Computed values

crystal  symmetry  system  functional  remark  result
Ga3N2P  R3, No. 146  Mn_Ga (next to 3 N and 1 P), 1 out of 24  HSE  -  a 5.927 Å; cell length c 16.62 Å; ⟨d⟩ from the doped site to its 4 NNs 2.226 Å; volume change per atom -0.110 %
HfZr5C4  C2/m, No. 12  -  r²SCAN  -  a 14.40 Å; b 3.331 Å; cell length c 6.666 Å; ρ 7.303 g cm⁻³; average distance from each atom to its closest neighbor 2.283 Å; interaxial angle β in the conventional cell 103.9 °
GeI2  P-3m1, No. 164  -  rev-vdW-DF2  -  a 4.238 Å; cell length c 20.87 Å; ρ 5.009 g cm⁻³; average distance from each atom to its closest neighbor 3.017 Å; mean interlayer distance 6.958 Å
In2GaAl3P6  C2, No. 5  Mg_In (site 1 of 2), 1 out of 6  r²SCAN  -  a 5.573 Å; b 17.04 Å; cell length c 5.569 Å; ⟨d⟩ from the doped site to its 4 NNs 2.507 Å; volume change per atom -0.333 %
beta-Al2TiO5  Cmcm  Li substituting for Al, 1 in 12  r²SCAN  -  a 3.628 Å; b 9.351 Å; cell length c 9.624 Å; ⟨d⟩ from the doped site to its 6 NNs 2.067 Å; volume change per atom 0.557 %
Sr2RuNbO6  Fm-3m  -  r²SCAN  -  a 7.966 Å
wurtz-stannite Ag2CdGeS4  -  W_Ag, 1 out of 8  r²SCAN  -  a 7.825 Å; b 7.169 Å; cell length c 6.671 Å; ⟨d⟩ from the doped site to its 4 NNs 2.275 Å; volume change per atom 1.627 %
CrTi2TaN4  P2/m  -  r²SCAN  -  a 5.216 Å; b 3.025 Å; cell length c 5.237 Å; ρ 8.199 g cm⁻³; average distance from each atom to its closest neighbor 2.118 Å; average distance from Ta to its 6 nearest neighbors 2.152 Å
CdHgZnTe3  P3m1, No. 156  -  r²SCAN  -  a 4.533 Å; cell length c 22.27 Å
MgTiFe4  F-43m, No. 216  -  r²SCAN  doubtful  a 6.888 Å
TaNiSi  R-3m  Ge substituting for Si, 1 in 8  r²SCAN  -  a 3.880 Å; cell length c 20.89 Å; ⟨d⟩ from the doped site to its 4 NNs 2.375 Å; volume change per atom 0.751 %
WAl5  P6_322, No. 182  substitutional Bi impurity at the Al site (site 3 of 3), 1 of 30 replaced  r²SCAN  -  a 4.916 Å; cell length c 8.876 Å; ⟨d⟩ from the doped site to its 12 NNs 2.890 Å; volume change per atom 2.478 %